Relaxed structures from a DFT study of interstitial O near the interface of amorphous Al2O3 on amorphous InGaZn4O7

They can include metastable forms and reference structures, such as a clean host or a free molecule. Learned potentials proposed many of the starting structures, and made any amorphous part.

A periodic cell (Al52Ga11In11O156Zn44, charge +2), relaxed in r2SCAN:
274
Lattice="11 0 0 0 11 0 0 0 25.5228" pbc="T T T"
O 2.186 0.312 0.02
Zn 3.581 4.392 0.045
Al 3.629 1.344 0.054
Zn 0.567 1.334 0.192
O 5.539 3.913 0.17
O 8.557 7.736 0.174
Al 10.687 4.58 0.36
Zn 2.268 6.942 0.354
Zn 10.52 7.895 0.428
Zn 5.097 8.629 0.382
Ga 6.654 0.492 0.51
In 7.551 5.807 0.646
O 7.001 9.718 0.59
O 3.213 8.822 0.79
Zn 8.626 2.312 1.403
O 6.025 7.192 1.448
O 3.001 5.592 1.451
O 3.972 1.868 1.713
O 10.433 1.564 1.832
O 6.887 1.365 2.117
O 7.774 3.997 2.064
O 0.877 7.601 2.106
In 7.759 8.453 2.125
O 10.856 4.477 2.159
In 5.721 3.198 2.264
Zn 4.469 6.511 2.385
Zn 1.363 5.706 2.589
O 8.733 6.629 2.609
Zn 2.374 8.877 2.615
Zn 10.714 10.9 2.769
Ga 3.062 0.952 3.048
O 9.552 9.369 2.976
O 1.683 10.669 3.051
Zn 0.337 2.776 3.173
O 4.886 4.871 3.337
Zn 10.482 7.663 3.521
In 8.961 4.822 3.64
O 3.812 7.903 3.638
O 6.971 9.599 3.675
Zn 6.33 0.618 3.841
O 2.167 2.417 3.826
O 4.408 10.982 3.846
O 5.523 2.492 4.378
Zn 5.282 8.947 4.432
O 1.964 5.47 4.467
Ga 8.682 10.013 4.618
O 10.208 3.363 4.728
In 3.433 3.85 4.651
O 10.312 0.172 4.798
Zn 5.75 5.763 4.84
O 0.953 8.382 4.869
O 9.968 6.316 5.081
Zn 2.633 7.307 5.099
Zn 1.089 10.338 5.096
O 7.573 5.023 5.275
O 7.706 0.451 5.37
O 6.36 7.388 5.609
Zn 4.3 0.527 5.71
In 0.391 4.825 5.765
O 8.926 8.658 5.849
Zn 9.452 1.574 5.914
Ga 8.148 6.861 5.927
O 4.665 4.64 6.094
O 2.445 0.21 6.2
In 6.472 3.243 6.15
O 5.095 9.765 6.199
In 10.778 7.957 6.601
O 1.839 3.562 6.673
O 3.317 7.737 6.87
Zn 6.668 10.807 6.902
O 5.412 1.457 7.045
Zn 1.516 1.641 6.988
O 8.211 2.47 7.142
Zn 5.374 8.183 7.268
O 0.611 6.166 7.45
Zn 2.794 9.595 7.441
O 10.712 1.473 7.596
O 0.808 9.416 7.596
O 8.74 6.872 7.757
Zn 4.703 5.114 7.962
O 6.29 4.052 8.2
Zn 2.361 6.799 8.247
O 6.715 9.572 8.412
Ga 1.992 3.814 8.527
O 5.616 6.753 8.533
Zn 4.241 1.182 8.571
Zn 9.739 2.872 8.558
Zn 0.054 10.831 8.642
Zn 7.007 2.344 8.768
O 2.57 2.095 8.916
Zn 7.334 5.624 8.852
O 3.861 10.293 8.943
Zn 10.285 5.72 8.953
O 3.151 5.098 9.116
In 8.355 8.502 9.138
O 8.822 4.476 9.348
O 0.426 3.994 9.445
O 9.511 10.136 9.68
O 5.702 1.398 9.921
O 2.446 7.674 9.912
O 8.566 2.045 10.049
Zn 5.703 10.235 10.074
O 10.476 7.114 10.285
O 1.153 10.938 10.286
O 7.544 7.072 10.417
Zn 5.532 7.284 10.391
In 2.85 9.59 10.708
Ga 8.571 0.385 10.806
In 2.142 1.688 10.988
Ga 8.43 3.676 11.108
Ga 1.121 7.222 11.076
Zn 3.504 5.109 11.163
O 4.802 8.856 11.248
O 6.605 3.926 11.328
O 7.199 10.339 11.316
Ga 5.431 2.483 11.375
Zn 0.441 4.386 11.412
Zn 10.767 9.95 11.425
O 3.729 3.194 11.576
Zn 8.995 6.926 11.729
O 3.463 0.299 11.831
O 9.629 4.912 11.853
O 4.944 6.171 11.926
O 1.181 8.798 12.036
O 1.77 5.739 12.066
O 9.786 0.413 12.174
O 0.732 2.637 12.188
O 9.444 8.648 12.637
O 8.427 2.583 12.827
Zn 6.453 5.296 12.786
Zn 4.764 7.87 13.002
Zn 7.769 9.587 13.01
O 5.638 1.595 13.086
Ga 10.164 1.985 13.141
Al 4.144 0.529 13.412
O 8.009 6.229 13.582
O 2.864 7.719 13.709
Zn 0.047 8.52 13.718
Zn 9.688 5.284 13.803
Zn 4.289 3.278 13.99
Al 2.147 6.066 14.009
Ga 7.12 2.323 14.086
Zn 1.571 2.577 14.148
O 6.394 8.371 14.068
O 3.243 1.644 14.343
O 6.208 3.995 14.315
O 2.608 4.311 14.28
O 0.293 6.607 14.254
O 4.253 9.987 14.337
O 0.164 1.226 14.444
O 10.424 3.667 14.402
O 4.283 6.122 14.563
O 7.212 10.706 14.561
O 1.216 9.644 14.84
Al 2.843 8.992 14.932
Al 7.558 7.295 14.951
Al 5.824 9.786 15.238
Al 0.313 10.969 15.58
O 7.819 1.892 15.759
O 9.036 7.735 15.846
O 4.343 5.633 15.885
O 9.672 10.353 15.936
Al 8.124 0.178 15.977
Al 6.04 4.667 16.027
O 1.94 6.033 16.023
Al 10.704 3.68 16.109
O 6.688 6.362 16.137
Al 0.254 6.666 16.069
O 4.595 3.287 16.169
Al 2.859 4.302 16.161
O 1.433 3.174 16.291
O 5.339 0.16 16.549
O 10.198 5.361 16.623
O 3.162 8.383 16.556
O 6.453 8.92 16.668
O 7.499 4.153 16.968
Al 9.699 8.903 16.967
O 0.85 0.47 17.1
Al 4.826 1.781 17.101
O 0.328 8.171 17.051
O 9.842 2.805 17.298
Al 3.37 6.503 17.392
Al 1.569 1.927 17.583
Al 7.963 2.481 17.552
Al 8.659 5.332 17.596
O 7.737 0.077 17.732
Al 6.395 7.429 17.727
Al 1.9 8.685 17.828
O 3.27 1.515 17.922
O 3.07 4.721 17.888
Al 6.092 10.249 17.982
O 6.157 2.368 18.175
O 4.977 6.491 18.306
O 7.773 6.577 18.495
O 2.37 7.215 18.629
O 9.457 9.43 18.652
O 2.247 10.041 18.847
O 1.098 2.925 18.952
O 5.893 8.782 19.014
O 9.205 4.585 19.149
O 8.749 1.918 19.167
Al 10.191 3.055 19.159
O 5.116 0.149 19.329
Al 8.943 0.149 19.26
Al 3.354 0.351 19.271
Al 2.515 4.184 19.484
Al 5.748 3.097 19.715
O 6.447 4.706 20.019
Al 5.171 5.939 20.007
O 3.945 3.098 20.082
O 1.129 5.286 20.065
O 0.71 8.418 20.139
Al 9.982 8.526 20.064
Al 8.155 5.633 20.161
O 10.677 0.254 20.256
Al 1.994 6.966 20.343
O 9.268 7.032 20.447
Al 1.188 10.143 20.431
O 3.56 5.576 20.594
Al 5.014 8.648 20.556
O 7.751 10.768 20.558
O 2.449 0.431 20.796
Al 6.118 0.348 20.896
O 10.541 3.015 20.977
O 3.284 8.341 20.972
O 5.912 2.079 21.145
O 5.841 7.152 21.136
Al 0.581 4.355 21.433
Al 10.752 1.41 21.694
O 9.54 9.194 21.661
O 5.286 9.976 21.658
Al 4.254 2.634 21.842
O 2.205 3.756 22.045
O 8.385 5.545 22.026
O 1.829 6.63 22.141
Al 9.027 7.297 22.19
Al 8.4 10.466 22.238
O 0.952 10.076 22.362
O 9.234 1.108 22.528
Al 3.293 5.336 22.499
Al 2.358 0.321 22.591
O 3.971 1.147 22.77
O 4.72 4.089 22.802
Al 2.968 8.073 22.75
O 6.828 0.324 22.977
O 1.076 1.613 22.962
O 10.801 4.808 22.976
O 7.622 7.95 22.981
O 4.213 6.833 23.134
Al 5.972 7.219 23.056
Al 8.968 4.574 23.343
O 10.434 7.486 23.281
O 7.56 3.378 23.395
Al 10.614 9.309 23.379
Al 5.066 10.56 23.392
Al 7.899 1.657 23.545
O 3.255 9.848 23.498
Al 0.819 6.35 23.664
Al 1.658 3.266 23.786
O 8.956 9.937 23.91
Al 6.046 4.221 23.986
O 2.295 5.093 24.094
O 5.755 8.862 24.097
O 6.536 5.888 24.191
O 1.94 7.862 24.229
Al 7.692 8.873 24.556
O 3.039 2.734 24.766
Al 2.124 9.564 25.024
O 5.055 0.408 25.091
O 0.412 3.166 25.125
O 9.08 4.728 25.131
O 0.299 9.536 25.094
O 8.019 1.47 25.273
O 0.353 6.144 25.44

A periodic cell (Al52Ga11In11O156Zn44, charge +2), relaxed in r2SCAN:
274
Lattice="11 0 0 0 11 0 0 0 25.5228" pbc="T T T"
Al 3.636 1.38 0.041
Zn 3.581 4.415 0.058
Zn 0.564 1.353 0.192
O 5.536 3.922 0.168
O 8.568 7.765 0.172
Al 10.69 4.598 0.37
Zn 2.256 6.985 0.384
Zn 5.099 8.66 0.386
Ga 6.655 0.515 0.516
Zn 10.521 7.921 0.455
O 7.007 9.744 0.588
In 7.562 5.825 0.662
O 3.218 8.862 0.795
Zn 8.629 2.326 1.414
O 2.998 5.615 1.448
O 6.017 7.21 1.429
O 3.965 1.901 1.701
O 10.432 1.576 1.823
O 6.886 1.379 2.123
O 7.772 3.996 2.065
O 0.886 7.611 2.099
In 7.751 8.452 2.118
O 10.857 4.484 2.162
In 5.72 3.207 2.263
Zn 4.476 6.524 2.38
Zn 1.365 5.708 2.59
O 8.709 6.611 2.577
Zn 2.384 8.892 2.625
Zn 10.699 10.896 2.732
O 9.553 9.358 2.943
Ga 3.064 0.964 3.026
O 1.676 10.688 3.009
Zn 0.342 2.777 3.17
O 4.892 4.882 3.32
Zn 10.492 7.676 3.521
In 8.964 4.82 3.635
O 3.803 7.902 3.628
O 6.964 9.586 3.654
Zn 6.321 0.613 3.832
O 2.166 2.415 3.825
O 4.404 10.977 3.802
O 5.477 2.502 4.379
Zn 5.271 8.959 4.418
O 1.966 5.454 4.454
In 3.454 3.842 4.637
Ga 8.672 10.014 4.59
O 10.215 3.363 4.722
O 10.306 0.169 4.756
Zn 5.76 5.76 4.827
O 0.964 8.398 4.848
O 9.979 6.319 5.043
Zn 1.094 10.357 5.031
Zn 2.632 7.281 5.085
O 7.68 0.43 5.342
O 7.583 5.014 5.276
O 6.385 7.395 5.549
Zn 4.301 0.531 5.672
In 0.397 4.826 5.755
O 8.955 8.657 5.811
Zn 9.438 1.569 5.862
Ga 8.165 6.875 5.885
In 6.459 3.245 6.144
O 4.66 4.66 6.085
O 2.436 0.208 6.16
O 5.025 9.744 6.195
In 10.803 7.982 6.585
O 1.845 3.561 6.673
Zn 1.504 1.648 6.912
O 3.287 7.663 6.856
Zn 6.645 10.753 6.861
O 5.414 1.438 7.033
O 8.209 2.45 7.109
Zn 5.351 8.109 7.195
Zn 2.861 9.567 7.349
O 0.597 6.167 7.431
O 10.724 1.435 7.556
O 8.73 6.876 7.724
O 0.873 9.349 7.651
Zn 4.655 5.06 7.975
O 6.242 3.993 8.205
Zn 2.345 6.79 8.269
O 6.748 9.584 8.393
Zn 4.214 1.15 8.525
Zn 9.725 2.848 8.451
Ga 1.982 3.791 8.53
O 5.608 6.708 8.486
Zn 0.1 10.817 8.594
Zn 6.963 2.255 8.682
Zn 7.305 5.616 8.697
O 2.576 2.088 8.938
Zn 10.275 5.756 8.909
O 3.834 10.272 8.915
In 8.308 8.452 9.142
O 8.809 4.485 9.193
O 3.126 5.06 9.173
O 0.373 3.962 9.374
O 9.508 10.097 9.605
O 5.682 1.362 9.892
O 8.573 2.034 10.036
O 2.45 7.559 9.985
Zn 5.681 10.207 9.999
O 10.452 7.1 10.303
Zn 5.51 7.199 10.322
O 1.127 10.916 10.283
O 7.529 7.024 10.444
In 2.819 9.549 10.644
Ga 8.524 0.319 10.671
Ga 8.396 3.742 10.868
In 2.161 1.633 10.975
Ga 1.083 7.176 11.13
O 4.782 8.814 11.155
Zn 0.34 4.289 11.312
Zn 3.431 5.125 11.257
Zn 10.732 9.825 11.286
O 7.158 10.337 11.292
Ga 5.435 2.409 11.358
O 6.644 3.819 11.385
O 3.764 3.184 11.653
O 3.472 0.251 11.826
O 9.545 4.853 11.781
Zn 8.991 6.887 11.784
O 4.933 6.168 11.97
O 1.259 8.768 12.05
O 9.654 0.277 12.139
O 0.7 2.561 12.139
O 1.584 5.626 12.103
O 9.423 8.644 12.581
Zn 6.433 5.237 12.749
Zn 5.132 7.973 12.819
Ga 10.197 1.767 12.982
Zn 7.873 9.715 12.994
O 5.674 1.52 13.076
O 8.622 2.746 13.176
Al 4.13 0.476 13.412
O 7.984 6.102 13.63
Zn 0.034 8.722 13.642
Zn 9.295 4.674 13.734
Zn 4.262 3.278 13.84
Al 1.407 5.596 14.035
Ga 7.11 2.246 14.123
O 6.514 8.41 14.063
Zn 1.582 2.587 14.212
O 0.182 6.915 14.207
O 2.872 7.232 14.212
O 3.273 1.637 14.329
O 6.169 3.952 14.304
O 2.744 4.39 14.273
O 4.239 9.867 14.314
O 0.035 4.225 14.354
O 0.095 1.327 14.468
O 7.218 10.774 14.572
O 4.158 6.766 14.719
O 1.288 9.737 14.796
Al 7.588 7.251 14.949
Al 2.825 8.924 15.022
Al 5.835 9.807 15.229
Al 0.339 0.038 15.574
O 7.845 1.92 15.828
O 4.038 5.955 15.912
O 9 7.865 15.852
O 9.69 10.438 15.929
Al 8.117 0.211 16.02
Al 6.028 4.66 16.004
O 1.352 5.652 16.013
Al 10.922 6.875 15.955
Al 2.888 4.397 16.142
O 6.563 6.387 16.098
Al 0.056 4.167 16.184
O 1.6 3.128 16.257
O 4.626 3.45 16.26
O 5.357 0.232 16.515
O 9.926 5.579 16.549
O 3.08 8.383 16.663
O 6.32 8.922 16.672
O 7.471 4.218 16.949
O 0.278 8.273 17.035
Al 9.662 9.025 16.999
O 0.869 0.497 17.107
Al 4.875 1.865 17.116
O 10.016 3.143 17.202
Al 8.084 2.626 17.486
Al 1.623 1.948 17.558
Al 8.607 5.36 17.644
Al 3.451 6.627 17.559
O 7.736 10.948 17.739
Al 6.38 7.475 17.762
O 3.319 1.538 17.923
O 3.059 4.861 17.875
Al 1.8 8.714 17.908
Al 6.06 10.274 17.98
O 6.238 2.395 18.191
O 5.007 6.541 18.413
O 7.746 6.622 18.511
O 2.321 7.255 18.69
O 9.493 9.466 18.696
O 8.929 1.903 18.935
O 1.175 2.982 18.917
O 2.231 10.083 18.876
O 5.907 8.824 19.046
Al 10.287 3.139 19.076
Al 8.969 0.164 19.243
O 9.159 4.592 19.175
O 5.119 0.183 19.328
Al 3.357 0.383 19.281
Al 2.536 4.245 19.466
Al 5.77 3.13 19.714
O 3.967 3.164 20.057
O 6.464 4.734 20.06
O 1.131 5.312 20.078
Al 5.192 5.959 20.096
Al 9.989 8.55 20.098
Al 8.153 5.659 20.204
O 0.714 8.459 20.158
O 10.686 0.28 20.282
Al 1.989 6.995 20.394
O 9.269 7.056 20.462
Al 1.19 10.19 20.464
O 3.559 5.619 20.62
Al 5.026 8.677 20.585
O 7.781 10.874 20.559
O 2.46 0.476 20.813
Al 6.125 0.389 20.893
O 10.569 3.04 20.917
O 3.296 8.368 20.999
O 5.905 2.115 21.145
O 5.859 7.191 21.184
Al 0.597 4.363 21.439
Al 10.756 1.457 21.687
O 9.528 9.227 21.673
O 5.301 10.019 21.66
Al 4.237 2.68 21.836
O 2.229 3.773 22.049
O 8.392 5.577 22.051
O 1.83 6.659 22.167
Al 9.028 7.327 22.213
Al 8.418 10.527 22.244
O 0.961 10.104 22.383
O 9.244 1.17 22.537
Al 3.296 5.364 22.527
Al 2.364 0.361 22.611
O 3.978 1.188 22.774
O 4.728 4.129 22.797
Al 2.98 8.107 22.778
O 6.841 0.361 22.978
O 1.073 1.653 22.957
O 10.807 4.811 22.975
O 7.631 7.974 23.011
Al 5.978 7.253 23.098
O 4.216 6.86 23.16
O 10.445 7.516 23.284
O 7.559 3.41 23.398
Al 8.973 4.595 23.36
Al 10.621 9.34 23.402
Al 5.075 10.595 23.396
O 3.266 9.879 23.504
Al 7.902 1.694 23.56
Al 0.822 6.375 23.684
Al 1.657 3.296 23.795
O 8.967 9.983 23.915
Al 6.046 4.247 23.995
O 2.287 5.117 24.1
O 5.755 8.899 24.099
O 6.54 5.91 24.209
O 1.943 7.893 24.247
Al 7.708 8.913 24.567
O 3.048 2.769 24.756
Al 2.129 9.597 25.034
O 5.062 0.44 25.088
O 0.418 3.189 25.132
O 9.084 4.744 25.14
O 0.303 9.566 25.114
O 8.02 1.496 25.281
O 0.346 6.165 25.446
O 2.19 0.351 25.512

A periodic cell (Al52Ga11In11O156Zn44, charge +2), relaxed in r2SCAN:
274
Lattice="11 0 0 0 11 0 0 0 25.5228" pbc="T T T"
O 2.196 0.321 0.025
Al 3.636 1.354 0.047
Zn 3.591 4.389 0.051
Zn 0.562 1.33 0.164
O 5.539 3.909 0.176
O 8.57 7.757 0.187
Zn 2.318 6.916 0.296
Al 10.691 4.59 0.352
Zn 10.537 7.907 0.423
Zn 5.101 8.643 0.38
Ga 6.661 0.506 0.511
O 7.013 9.735 0.597
In 7.562 5.827 0.651
O 3.218 8.819 0.785
Zn 8.628 2.324 1.402
O 3.003 5.598 1.451
O 6.02 7.207 1.453
O 3.974 1.872 1.711
O 10.429 1.56 1.815
O 6.892 1.365 2.126
O 7.762 3.997 2.056
O 0.854 7.611 2.105
In 7.748 8.461 2.127
O 10.846 4.481 2.151
In 5.717 3.194 2.263
Zn 4.471 6.51 2.384
Zn 1.351 5.722 2.558
O 8.702 6.623 2.607
Zn 2.364 8.864 2.593
Zn 10.687 10.892 2.739
Ga 3.051 0.944 3.026
O 9.534 9.363 2.987
O 1.667 10.663 3.022
Zn 0.321 2.776 3.153
O 4.865 4.86 3.335
Zn 10.461 7.649 3.504
In 8.933 4.814 3.631
O 3.798 7.899 3.633
O 6.957 9.601 3.687
Zn 6.315 0.611 3.839
O 2.147 2.403 3.805
O 4.391 10.975 3.837
O 5.516 2.476 4.373
O 1.936 5.471 4.445
Zn 5.263 8.943 4.43
In 3.394 3.846 4.636
Ga 8.668 10.004 4.628
O 10.174 3.352 4.707
O 10.292 0.168 4.783
Zn 5.723 5.751 4.837
O 0.937 8.38 4.854
Zn 1.084 10.335 5.027
O 9.935 6.321 5.062
Zn 2.615 7.297 5.083
O 7.547 5.009 5.27
O 7.689 0.439 5.389
O 6.335 7.376 5.604
Zn 4.277 0.517 5.703
In 0.356 4.822 5.729
Zn 9.418 1.562 5.901
Ga 8.123 6.846 5.915
O 8.899 8.657 5.876
In 6.438 3.232 6.143
O 4.631 4.623 6.083
O 2.418 0.168 6.169
O 5.065 9.749 6.201
O 1.79 3.527 6.601
In 10.769 7.96 6.573
Zn 1.471 1.593 6.945
O 3.29 7.713 6.858
Zn 6.634 10.778 6.91
O 5.385 1.439 7.049
O 8.184 2.469 7.134
Zn 5.341 8.151 7.262
O 0.564 6.154 7.417
Zn 2.781 9.581 7.423
O 10.664 1.442 7.563
O 0.802 9.356 7.644
O 8.683 6.822 7.743
Zn 4.655 5.081 7.954
O 6.245 4.026 8.198
Zn 2.298 6.798 8.222
O 6.691 9.542 8.42
Zn 9.703 2.855 8.538
Ga 1.92 3.751 8.454
O 5.56 6.715 8.546
Zn 4.198 1.175 8.577
Zn 0.017 10.809 8.61
Zn 6.969 2.312 8.749
O 2.476 2.023 8.819
Zn 7.286 5.6 8.848
Zn 10.216 5.717 8.905
O 3.838 10.269 8.943
O 3.058 5.056 9.042
In 8.362 8.476 9.099
O 8.771 4.457 9.348
O 0.354 3.975 9.366
O 9.464 10.135 9.657
O 5.673 1.392 9.915
O 2.426 7.599 9.923
O 8.534 2.025 10.041
Zn 5.668 10.249 10.074
O 10.391 7.141 10.222
O 1.101 10.896 10.253
O 7.522 7.084 10.398
Zn 5.551 7.352 10.35
In 2.801 9.545 10.686
Ga 8.524 0.361 10.789
In 2.078 1.616 10.949
Zn 3.182 4.948 11.027
Ga 1.029 7.221 11.04
Ga 8.389 3.641 11.091
O 4.761 8.832 11.243
O 3.608 3.067 11.323
O 6.57 3.925 11.348
Zn 0.312 4.349 11.337
O 7.142 10.353 11.343
Ga 5.363 2.5 11.36
Zn 10.728 9.931 11.402
Zn 8.951 6.957 11.732
O 3.423 0.237 11.818
O 9.537 4.923 11.849
O 1.587 5.719 12.027
O 1.166 8.774 12.015
O 0.656 2.622 12.106
O 9.717 0.377 12.18
O 5.399 6.367 12.156
O 4.351 5.443 12.472
O 9.432 8.666 12.632
O 8.42 2.6 12.868
Zn 6.756 5.151 12.907
Zn 7.809 9.673 13.04
O 5.585 1.646 13.087
Ga 10.152 1.949 13.11
Zn 4.819 8.082 13.073
Al 4.088 0.551 13.39
O 8.126 6.295 13.649
Zn 0.045 8.581 13.706
Zn 9.788 5.32 13.799
O 3.065 7.576 13.852
Al 2.082 6.088 14.011
Ga 7.106 2.292 14.136
Zn 1.53 2.711 14.136
Zn 4.328 3.32 14.067
O 6.467 8.454 14.118
O 3.17 1.713 14.234
O 2.674 4.404 14.242
O 0.288 6.684 14.243
O 4.275 10.005 14.326
O 0.209 1.226 14.377
O 10.542 3.709 14.396
O 6.254 4.004 14.388
O 7.233 10.813 14.582
O 1.273 9.641 14.817
Al 7.628 7.373 14.998
Al 2.888 8.939 14.957
Al 5.848 9.862 15.278
Al 0.389 0.001 15.547
O 7.857 1.939 15.804
O 9.113 7.823 15.863
O 9.733 10.42 15.945
Al 8.178 0.231 16.014
O 4.356 5.664 15.995
O 1.89 6.051 16.006
O 4.574 3.236 16.142
Al 10.768 3.772 16.127
Al 5.939 4.794 16.07
Al 0.243 6.735 16.078
Al 2.962 4.416 16.153
O 6.763 6.436 16.174
O 1.494 3.253 16.275
O 5.354 0.191 16.564
O 10.168 5.429 16.6
O 3.228 8.441 16.595
O 6.474 8.966 16.692
O 7.437 4.218 17.006
Al 9.769 8.981 16.994
O 0.916 0.545 17.053
Al 4.848 1.806 17.131
O 0.38 8.227 17.074
O 9.864 2.892 17.283
Al 3.511 6.499 17.385
Al 1.626 2.001 17.557
Al 7.975 2.574 17.559
Al 8.636 5.377 17.587
O 7.767 0.071 17.75
Al 6.435 7.481 17.771
Al 1.965 8.68 17.849
O 3.074 4.727 17.934
O 3.297 1.546 17.953
Al 6.12 10.281 18.002
O 6.177 2.386 18.203
O 5.043 6.548 18.401
O 7.811 6.629 18.533
O 2.448 7.209 18.628
O 9.501 9.464 18.679
O 2.248 10.067 18.85
O 1.112 2.946 18.951
O 8.787 1.944 19.14
Al 10.218 3.093 19.145
O 9.212 4.612 19.137
O 5.954 8.83 19.052
O 5.128 0.173 19.34
Al 8.965 0.178 19.268
Al 3.362 0.37 19.28
Al 2.529 4.195 19.511
Al 5.766 3.12 19.739
O 3.963 3.114 20.115
O 6.474 4.721 20.057
O 1.146 5.309 20.072
Al 5.201 5.953 20.064
O 0.745 8.429 20.144
Al 10.016 8.534 20.077
Al 8.184 5.654 20.168
O 10.696 0.28 20.273
Al 2.033 6.975 20.336
Al 1.203 10.163 20.435
O 9.321 7.035 20.471
O 3.583 5.59 20.634
Al 5.043 8.663 20.569
O 7.773 10.808 20.569
O 2.468 0.443 20.81
Al 6.132 0.366 20.897
O 10.55 3.048 20.976
O 3.312 8.355 20.979
O 5.935 2.095 21.166
O 5.864 7.177 21.179
Al 0.583 4.389 21.439
Al 10.762 1.445 21.694
O 9.552 9.212 21.667
O 5.304 9.998 21.667
Al 4.282 2.643 21.861
O 8.387 5.569 22.038
O 2.197 3.783 22.06
O 1.839 6.65 22.145
Al 9.038 7.317 22.203
Al 8.42 10.493 22.245
O 0.972 10.081 22.372
O 9.248 1.138 22.538
Al 3.3 5.354 22.515
Al 2.37 0.332 22.599
Al 2.976 8.091 22.75
O 3.983 1.161 22.789
O 4.725 4.101 22.823
O 6.845 0.337 22.993
O 1.084 1.624 22.967
O 10.802 4.836 22.982
O 7.639 7.963 23.007
Al 5.982 7.24 23.079
O 4.218 6.854 23.162
Al 8.971 4.594 23.346
O 10.439 7.509 23.3
O 7.565 3.398 23.402
Al 10.627 9.33 23.384
Al 5.08 10.574 23.397
Al 7.907 1.678 23.549
O 3.271 9.86 23.507
Al 0.818 6.37 23.661
Al 1.661 3.279 23.787
O 8.973 9.961 23.918
Al 6.054 4.235 23.999
O 2.305 5.114 24.11
O 5.769 8.882 24.106
O 6.538 5.902 24.214
O 1.937 7.885 24.226
Al 7.712 8.897 24.565
O 3.036 2.744 24.77
Al 2.132 9.576 25.026
O 5.063 0.417 25.098
O 0.41 3.173 25.119
O 9.083 4.745 25.134
O 0.307 9.562 25.105
O 8.023 1.489 25.277
O 0.365 6.153 25.442
